Within B3LYP-D4/C-PCM, the second intermediate in the cleavage of the Ge–Si bond of the SiGe cluster model Ge(OH)3-SiH3 by HF2⁻ in aqueous solution (3 further explicit waters, etchant at 1 mol/L, associative path; at this point: with the bond broken and a new group on the center) is found to have an internuclear distance of the scissile Ge–Si bond to the leaving group of 4.270 Å, a length of the new Ge-F bond of 1.767 Å and an angle θ between the newly formed bond and the bond to the leaving group (LG) of 107 °.
the first intermediate of Ge–Si bond scission in GeHF2-SiH3 (SiGe cluster model) by aqueous HF2⁻ (3 further explicit waters, etchant at 1 mol/L, associative path; at this point: adduct) was studied in B3LYP-D4/C-PCM, where its internuclear distance of the scissile Ge–Si bond to the leaving group equals 2.393 Å.
Within B3LYP-D4/C-PCM, the intermediate in the aqueous oxidation of the Ge-Si bond of GeH-Si at a corner of a ten-atom cage cut from silicon and capped with H, as on a (111) face, with Si elsewhere (a cluster model of SiGe) by peracetic acid (3 further explicit waters, etchant at 1 mol/L, multistep oxidation; at this point: with the bond whole) is found to have an internuclear distance of the scissile Ge–Si bond to the leaving group of 2.413 Å.
Within PBE0-D3(BJ), gaseous Ge(SiMe3)Cl3 is found to have a central-atom-to-ligand Ge-Si distance of 2.392 Å, a central-atom-to-ligand Ge-Cl distance of 2.156 Å, an IAO partial charge of the central Ge atom of 0.73 e and a net atomic charge of the central germanium atom by Bader partitioning of 1.06 e.
Within B3LYP-D4/C-PCM, the intermediate that forms as the HF2⁻ ion splits the Ge–Si bond of an aqueous GeH(GeH3)2-SiH3 cluster used to model SiGe (3 further explicit waters, etchant at 1 mol/L, direct path with no adduct; at this point: with the bond broken and a new group on the center) is found to have an internuclear distance of the scissile Ge–Si bond to the leaving group of 3.624 Å, a length of the new Ge-F bond of 1.892 Å and an angle θ between the newly formed bond and the bond to the leaving group (LG) of 166 °.
the fourth transition state in the aqueous cleavage of the Ge-Si bond of Ge(SiH3)F2-SiH3 (a cluster model of SiGe) by F⁻ (3 further explicit waters, etchant at 1 mol/L, associative path; at this point: H transfer) was studied in B3LYP-D4/C-PCM, where its internuclear distance of the scissile Ge–Si bond to the leaving group equals 4.255 Å and its absolute value of the imaginary frequency equals 555 cm⁻¹.
Within B3LYP-D4/C-PCM, the third transition state in the aqueous oxidation of the Ge-Si bond of Ge(SiH3)F2-SiH3 (a cluster model of SiGe) by HO2⁻ (3 further explicit waters, etchant at 1 mol/L, multistep oxidation; at this point: Ge-O forms and O-O breaks) is found to have an internuclear distance of the scissile Ge–Si bond to the leaving group of 4.718 Å, an absolute value of the imaginary frequency of 424 cm⁻¹, a r(Ge–O, forming) of 2.620 Å and an angle θ between the incipient bond and the bond to the leaving group (LG) of 24 °.
the third transition state in the aqueous oxidation of the Ge-Si bond of Ge(SiH3)(OH)2-SiH3 (a cluster model of SiGe) by H2O2 (1 further explicit water, etchant at 1 mol/L, multistep oxidation; at this point: Ge-O forms, O-O breaks and 2 H transfers) was studied in B3LYP-D4/C-PCM, where its internuclear distance of the scissile Ge–Si bond to the leaving group equals 4.810 Å, its absolute value of the imaginary frequency equals 303 cm⁻¹, its r(Ge–O, forming) equals 2.579 Å and its angle θ between the incipient bond and the bond to the leaving group (LG) equals 21 °.
the first intermediate of Ge–Si bond scission in Ge(SiH3)(OH)2-SiH3 (SiGe cluster model) by aqueous HF2⁻ (3 further explicit waters, etchant at 1 mol/L, associative path; at this point: adduct) was studied in B3LYP-D4/C-PCM, where its internuclear distance of the scissile Ge–Si bond to the leaving group equals 2.391 Å, its length of the new Ge-F bond equals 2.205 Å and its angle θ between the newly formed bond and the bond to the leaving group (LG) equals 81 °.
the second saddle point on the path by which F⁻ cleaves the Ge–Si bond of the SiGe model compound Ge(SiH3)(OH)2-SiH3 in water (2 further explicit waters, etchant at 1 mol/L, associative path; at this point: Ge-Si breaks) was studied in B3LYP-D4/C-PCM, where its internuclear distance of the scissile Ge–Si bond to the leaving group equals 3.629 Å and its absolute value of the imaginary frequency equals 42 cm⁻¹.
the first intermediate in the aqueous cleavage of the Ge-Si bond of Ge(OSiH3)2(SiH3)-SiH3 (a cluster model of SiGe under its native oxide) by OH⁻ (3 further explicit waters, etchant at 1 mol/L, associative path; at this point: adduct) was studied in B3LYP-D4/C-PCM, where its internuclear distance of the scissile Ge–Si bond to the leaving group equals 2.393 Å.
the first transition state in the aqueous cleavage of the Ge-Si bond of Ge(OH)3-SiH3 (a cluster model of SiGe) by OH⁻ (3 further explicit waters, etchant at 1 mol/L, associative path; at this point: Ge-O forms) was studied in B3LYP-D4/C-PCM, where its internuclear distance of the scissile Ge–Si bond to the leaving group equals 2.379 Å, its absolute value of the imaginary frequency equals 72 cm⁻¹, its r(Ge–O, forming) equals 2.743 Å and its angle θ between the incipient bond and the bond to the leaving group (LG) equals 73 °.
the intermediate in the aqueous oxidation of the Ge-Si bond of GeH2(SiH3)-SiH3 (a cluster model of SiGe) by HO2⁻ (1 further explicit water, etchant at 1 mol/L, multistep oxidation; at this point: with the bond whole) was studied in B3LYP-D4/C-PCM, where its internuclear distance of the scissile Ge–Si bond to the leaving group equals 2.579 Å.
the SiGe model cluster Ge(OH)3-SiH3 at the second transition state of its germanium–silicon bond scission by HF in aqueous medium (3 further explicit waters, etchant at 1 mol/L, associative path; at this point: Ge-Si breaks) was studied in B3LYP-D4/C-PCM, where its internuclear distance of the scissile Ge–Si bond to the leaving group equals 3.581 Å and its absolute value of the imaginary frequency equals 79 cm⁻¹.
Within B3LYP-D4/C-PCM, the second transition state in the aqueous cleavage of the Ge-Si bond of GeH2(SiH3)-SiH3 (a cluster model of SiGe) by OH⁻ (3 further explicit waters, etchant at 1 mol/L, direct path with no adduct; at this point: H transfer) is found to have an internuclear distance of the scissile Ge–Si bond to the leaving group of 4.119 Å and an absolute value of the imaginary frequency of 1220 cm⁻¹.
the third transition state in the aqueous cleavage of the Ge-Si bond of Ge(OSiH3)(SiH3)2-SiH3 (a cluster model of SiGe under its native oxide) by F⁻ (3 further explicit waters, etchant at 1 mol/L, associative path; at this point: H transfer) was studied in B3LYP-D4/C-PCM, where its internuclear distance of the scissile Ge–Si bond to the leaving group equals 4.145 Å and its absolute value of the imaginary frequency equals 994 cm⁻¹.
Within B3LYP-D4/C-PCM, the third transition state in the aqueous cleavage of the Ge-Si bond of GeH3-SiH3 (a cluster model of SiGe) by F⁻ (3 further explicit waters, etchant at 1 mol/L, direct path with no adduct; at this point: H transfer) is found to have an internuclear distance of the scissile Ge–Si bond to the leaving group of 4.188 Å and an absolute value of the imaginary frequency of 1062 cm⁻¹.
Within B3LYP-D4/C-PCM, the second intermediate in the aqueous cleavage of the Ge-Si bond of Ge(SiH3)(OH)2-SiH3 (a cluster model of SiGe) by F⁻ (no further explicit waters, etchant at 1 mol/L, associative path; at this point: with the bond broken and a new group on the center) is found to have an internuclear distance of the scissile Ge–Si bond to the leaving group of 4.044 Å, a length of the new Ge-F bond of 1.805 Å and an angle θ between the newly formed bond and the bond to the leaving group (LG) of 104 °.
Within B3LYP-D4/C-PCM, the intermediate that forms as the HF2⁻ ion splits the Ge–Si bond of an aqueous GeH(OH)2-SiH3 cluster used to model SiGe (3 further explicit waters, etchant at 1 mol/L, direct path with no adduct; at this point: with the bond broken and a new group on the center) is found to have an internuclear distance of the scissile Ge–Si bond to the leaving group of 4.249 Å, a length of the new Ge-F bond of 1.784 Å and an angle θ between the newly formed bond and the bond to the leaving group (LG) of 72 °.
Within B3LYP-D4/C-PCM, the first transition state in the aqueous oxidation of the Ge-Si bond of GeH2(OH)-SiH3 (a cluster model of SiGe) by HO2⁻ (3 further explicit waters, etchant at 1 mol/L, multistep oxidation; at this point: Si-O forms and H transfer) is found to have an internuclear distance of the scissile Ge–Si bond to the leaving group of 2.391 Å and an absolute value of the imaginary frequency of 512 cm⁻¹.
Within B3LYP-D4/C-PCM, transition state 3 of the Ge(SiH3)(OH)2-SiH3 + HF2⁻ reaction in water (Ge–Si scission pathway, cluster model of SiGe) (1 further explicit water, etchant at 1 mol/L, associative path; at this point: 3 H transfers) is found to have an internuclear distance of the scissile Ge–Si bond to the leaving group of 4.083 Å and an absolute value of the imaginary frequency of 1071 cm⁻¹.
the first TS on the Ge–Si cleavage pathway for F⁻ attack on the SiGe model cluster Ge(SiH3)F2-SiH3 in aqueous solution (3 further explicit waters, etchant at 1 mol/L, associative path; at this point: Ge-F forms) was studied in B3LYP-D4/C-PCM, where its internuclear distance of the scissile Ge–Si bond to the leaving group equals 2.395 Å, its absolute value of the imaginary frequency equals 46 cm⁻¹, its r(Ge–F, forming) equals 3.372 Å and its angle θ between the incipient bond and the bond to the leaving group (LG) equals 83 °.
Within B3LYP-D4/C-PCM, the first transition state in the aqueous oxidation of the Ge-Si bond of Ge(SiH3)(OH)2-SiH3 (a cluster model of SiGe) by H2O2 with H3O⁺ (3 further explicit waters, etchant at 1 mol/L, its parts already together, multistep oxidation; at this point: Si-O forms and 2 H transfers) is found to have an internuclear distance of the scissile Ge–Si bond to the leaving group of 2.441 Å and an absolute value of the imaginary frequency of 667 cm⁻¹.
Within B3LYP-D4/C-PCM, the intermediate in the aqueous cleavage of the Ge-Si bond of Ge(SiH3)F2-SiH3 (a cluster model of SiGe) by water (3 further explicit waters, in pure water, direct path with no adduct; at this point: with the bond broken and a new group on the center) is found to have an internuclear distance of the scissile Ge–Si bond to the leaving group of 4.094 Å, a length of the new Ge-O bond of 1.772 Å and an angle θ between the newly formed bond and the bond to the leaving group (LG) of 47 °.